DFT results

We ran r²SCAN+SOC on tetragonal intermetallic Ca<sub>2</sub>Zn<sub>7</sub>In (P-4m2) and found that its electronic DOS in a window of about ±0.4 eV centered on the Fermi energy is 0.415 states/eV per atom.

We ran DFT-r2SCAN on RhCo6Pd (Amm2) and found that its magnetic moment per atom is 1.56 Bohr magnetons per atom.

When orthorhombic intermetallic V<sub>3</sub>Ir<sub>5</sub> (Amm2) is calculated with optB88-vdW (remark: doubtful: it includes the strain energy of another functional's geometry), the formation energy per atom is -0.49 eV per atom.

We ran AM05 on the (100) surface of YRh2GaSi (P4/nmm) (6.1 Å film) (remark: doubtful: it includes the strain energy of another functional's geometry) and found that its E<sub>surf</sub> is 1.74 J/m^2.

We ran DFT-PBEsol on a nickel substitutional on aluminum in cubic intermetallic RuPdGaAl (F-43m) (12.5% Ni-doped) and found that its electronic DOS in a window of about ±0.4 eV centered on the Fermi energy is 0.415 states/eV per atom.

We ran DFT (LDA) on MgZnSe2 (Pmn21) and found that its theoretical bandgap energy is 1.62 eV.

When the neutral hydrogen interstitial in cubic carbon (Fd-3m) (54 atoms per supercell, pure elements as reference) is calculated with DFT-r2SCAN, the E<sub>f</sub> is 5.25 eV.

We ran DFT (LDA) on monoclinic Ga<sub>2</sub>V<sub>4</sub>BC (Pm) (remark: doubtful: it includes the strain energy of another functional's geometry) and found that its mixing enthalpy with respect to R3m V<sub>2</sub>GaC and R3m V<sub>2</sub>GaB is -9.585 meV atom⁻¹.

When a sheet of monoclinic PtS<sub>2</sub>Cl<sub>2</sub> (C2/m) (1L) is calculated with rVV10, the formation energy per atom is -0.46 eV per atom.

We ran DFT-r2SCAN on F substituting for O (next to 2 Fe and 2 Ti) in FeTi2O5 (P-1) (1 in 20) and found that its ΔE<sub>sub</sub> is -0.10 eV.

We ran DFT-r2SCAN on tetragonal indium gallium tungsten oxide InGaWO<sub>6</sub> (P-42<sub>1</sub>m) and found that its electron effective mass m* is 0.65 m_0.

We ran DFT-r2SCAN on tetragonal intermetallic SrMgLaIn (110) (P4mm) (5.6 Å thin film) and found that its E<sub>surf</sub> is 0.69 J/m^2.

When the (11-20) surface of LuLaO2 (R-3m) (5.1 Å film) is calculated with WC, the electronic DOS in a window of about ±0.2 eV centered on the Fermi energy is 0.576 states/eV per atom.

When Tb2BiO2 (I4/mmm) is calculated with DFT-PBEsol, the atomic volume is 19.6 Å^3/atom.

We ran DFT-r2SCAN on a neutral Cd vacancy in MgCdZn4S6 (R3m) (48-atom cell) and found that its mean radial displacement of the defect's first coordination shell (positive outward) is -0.188 Å and its largest displacement of a host atom is 0.212 Å.

We ran DFT-r2SCAN on an iridium substitutional on tantalum (6-fold site) in tetragonal tantalum boride Ta<sub>3</sub>B<sub>2</sub> (P4/mbm) (substitution level 1/18) and found that its electronic DOS in a window of about ±0.4 eV centered on the Fermi energy is 0.266 states/eV per atom.

When a neutral Ga vacancy in La3In3Ga (P-1) (28-atom cell) is calculated with DFT-PBEsol, the electronic DOS in a window of about ±0.4 eV centered on the Fermi energy is 0.998 states/eV per atom.

We ran DFT-PBEsol on tetragonal indium tin telluride InSn<sub>2</sub>Te<sub>4</sub> (110) (I-42d) (11.1 Å thin film) and found that its E<sub>surf</sub> is 0.23 J/m^2.

When monoclinic cesium lithium cadmium oxide CsLiCdO<sub>2</sub> (C2/m) is calculated with vdW-DF-C09, the electron effective mass m* is 0.33 m_0.

When monoclinic WV<sub>2</sub>Si<sub>5</sub>Ge (C2) is calculated with DFT-HSE06, the electronic DOS in a window of about ±0.4 eV centered on the Fermi energy is 0.266 states/eV per atom and the mixing enthalpy with respect to C222 V<sub>2</sub>WSi<sub>6</sub> and C222 V<sub>2</sub>WGe<sub>6</sub> is 18.52 meV atom⁻¹.

We ran HSEsol on rhombohedral potassium beryllium phosphide K<sub>4</sub>BeP<sub>2</sub> (11-20) (R-3m) (11.0 Å thin film) and found that its theoretical bandgap energy is 1.18 eV.

We ran r²SCAN+D3(BJ) on a sheet of copper tin bromide Cu<sub>2</sub>SnBr<sub>6</sub> and found that its electron affinity is 5.39 eV.

We ran DFT-r2SCAN on a gold substitutional on copper in tetragonal barium copper oxide BaCu<sub>2</sub>O<sub>2</sub> (I4<sub>1</sub>/amd) (substitution level 1/12) and found that its ΔE<sub>sub</sub> is 0.46 eV.

We ran r²SCAN+rVV10 on a neutral Zn-on-S antisite in Cd3ZnSTe3 (Amm2) (32-atom cell, from the pure elements) and found that its E<sub>f</sub> is 3.54 eV.